[r2SCAN with semicore states] amorphous 4:1:1 indium-gallium-zinc oxide, In atom (bonded to 6 O at 2.12 to 2.39 Å), no defects, quench #4 (remark: such values missed their lab check, which had only other elements; a learned potential made the glass): ¹¹⁵In NQCC (C_Q) = 238 MHz
[LAK with a full core hole on r2SCAN geometries] amorphous InGaZnO4, O atom (neighbours Ga at 1.87 Å (which has 4 O), In at 2.16 Å (5 O), Zn at 2.26 Å (5 O), In at 2.34 Å (5 O); 2.39 Å from the defect) at an O vacancy (charge +2; the missing O was bonded to 3 In and 1 Zn; nearest metals Zn at 1.7 Å, In at 2.2 Å, In at 2.3 Å, Ga at 3.1 Å and Ga at 3.3 Å), broadened by 1 eV, energy scale aligned to the experimental peak of ZnO (remark: such values missed their lab check; a learned potential made the glass; includes a lasting rearrangement of the glass): E_onset (O K-edge, σ = 0.25 Mb) = 531.68 eV, O K-edge XAS intensity-weighted average energy (IWAE, 528–548 eV) = 537.92 eV, X-ray absorption peak energy Ep (O K edge, 1st of 2 peaks) = 533.4 eV, O K-edge absorption peak energy (2nd of 2 peaks) = 536.9 eV
[rev-vdW-DF2] reaction Mo(acac)* + O* → Mo(CH3C(O)CHC(CH2)O)* + OH* on Mo(321), acac: acetylacetonate (remark: this method missed its lab check; the barrier may be too low, as DFT didn't follow the whole path): activation barrier from reactants adsorbed at infinite separation = 1.19 eV
[one-shot HSE06 on r2SCAN+rVV10 orbitals and geometries] a free-standing (100) film of 6 cation layers cut from polar orthorhombic (Pca21) HfO2, polar axis c, 2×1 cell, bare (remark: this method missed its lab check; the k-mesh can miss a band edge): bulk-referenced ionization potential (average of the two surfaces) = 8.79 eV
[r2SCAN+rVV10] pristine W(110), C atom (bonded to 2 H and 2 C; one of 2 alike) of intact adsorbed 3-hexyne, adsorption density 0.88 nm⁻²: shortest C–H bond = 1.09 Å, longest C-H bond distance = 1.12 Å, C-C bond distance = 1.52 Å, Δz above the uppermost heavy atom of the adsorbate-free surface = 2.7 Å
[r2SCAN-D4/SMD//B3LYP-D4] OH⁻ attack on a Ge(SiH3)(OH)2-SiH3 cluster representing SiGe with Ge–Si bond rupture in aqueous medium, 3 extra explicit H2O, [etchant] = 1 M, associative pathway (remark: this method missed its lab check): G_rel of the reactant complex (RC) at 25 °C, with the infinitely separated reactants set to zero = 1.7 kJ/mol, ΔG at 25 °C from the separated reactants to the first transition state (Ge–O bond formation with hydrogen transfer) = 27.8 kJ/mol, ΔG(INT1, adduct) at 25 °C relative to separated reactants = 22.1 kJ/mol, Gibbs energy of the Ge–Si cleavage transition state (TS2) at 25 °C measured from the reactants at infinite separation = 71.3 kJ/mol, relative Gibbs energy ΔG of INT2 (bond cleaved, incoming group bound to the central atom, 25 °C, separated reactants as zero) = 66.4 kJ/mol, G(TS3, H transfer) − G(isolated reactants) at 25 °C = 62.9 kJ/mol
[LAK on r2SCAN geometries] amorphous Ga-Zn oxide (Ga:Zn = 1:2), O atom (bonded to 1 Ga and 2 Zn; 3.81 Å from the defect) at an O vacancy (charge +2; the missing O was bonded to 4 Zn; nearest metals Zn at 2.1 Å, Zn at 2.4 Å, Zn at 2.5 Å, Zn at 2.9 Å and Ga at 3.0 Å) (remark: such values missed their lab check; a learned potential made the glass; includes a lasting rearrangement of the glass): ¹⁷O quadrupolar coupling constant C_Q = 4.90 MHz
[transition-state theory on HSE06-D3(BJ)//r2SCAN+rVV10 with a CCSD(T) cluster correction] (0001)-oriented β-Si3N4 covered by OH and NH species at respective areal densities of 6.0 and 6.0 per nm², etch step (*N)2(*NH)SiF + HF(g) + NH3(g) → (*N)(*NH)SiF2 + *NH + NH3(g) (HF breaking the Si-N back bond (to *N), with NH3 as the proton's relay), periodic slab with a lateral area of 1.50 nm² (remark: r2SCAN+rVV10 missed its lab check on barriers; the products lie above the transition state; the surface is metastable, as it has a lower form): log10 of the rate constant in s⁻¹ for reaction from the adsorbed state at 25 °C = -6.7, log10 of the rate constant in s⁻¹ for reaction from the adsorbed state at 250 °C = 1.5, log10 of the rate constant in s⁻¹ for reaction from the adsorbed state at 600 °C = 6.0
[ωB97X-D3(BJ)] gaseous AlMe(NH2)2, name: diamido(methyl)aluminium: r(Al-C) = 1.950 Å, distance from central Al to ligand N = 1.777 Å, ∠C–Al–N = 121 degrees, N–Al–N valence angle = 119 degrees
[ωB97M-V//r2SCAN+rVV10] SiO2(101) surface (α-cristobalite) bearing 4.9 OH/nm² as single silanols, reaction Ge-O-H* + HfCl4 → Ge-O-HfCl3* + HCl (next cycle's ligand exchange; following O-H* + GeCl4 → O-GeCl3* + HCl and then O-GeCl3* + H2O → O-GeCl2(OH)* + HCl and then O-GeCl2(OH)* + H2O → O-GeCl(OH)2* + HCl and then O-GeCl(OH)2* + H2O → O-Ge(OH)3* + HCl; the grafted Ge is bonded to one O of the surface), 1.63 nm² slab cell (remark: r2SCAN+rVV10 missed its lab check on barriers): ΔE‡ (from the adsorbed state) = 1.00 eV, ETS − E(separated reactants) = -0.61 eV, barrier for the back reaction of the adsorbed products = 0.26 eV, energetic span of the reaction path, desorption included (largest rise from any state to a later one) = 1.19 eV
[HSE06] N_O near the a-HfO2/a-In3GaZn2O8 interface, at a depth of 6.4 Å in amorphous In3GaZn2O8 from interface 1 (remark: one site in one model; the glass itself may hold the carrier; includes a wider rearrangement of the stack; this method missed its lab check): +2/0 trap level above the valence band edge of amorphous In3GaZn2O8 = 1.94 eV, +2/-1 trap level above the valence band edge of amorphous In3GaZn2O8 = 1.87 eV
[transition-state theory on optB88-vdW//r2SCAN+rVV10] clean TiN (100) facet, reaction MoO2Cl2 → MoO2Cl2* (between the inhibitors) at a full inhibitor layer of benzotriazole (bound by benzotriazole → C6H4N3* + ½ H2; 5.0 per nm²), less one molecule per cell,, 1.78 nm² slab cell, gas phase at 10 Pa (remark: not checked against measurements; from a constrained structure, not a true saddle; its electronic state is in doubt; the top may be a constrained point on the way into the layer; with estimated vibrations): activation energy for reaction out of the adsorbed state from the Arrhenius equation at 400 °C = 1.07 eV, log10[k(400 °C)/s⁻¹] for the adsorbed precursor state reacting = 2.9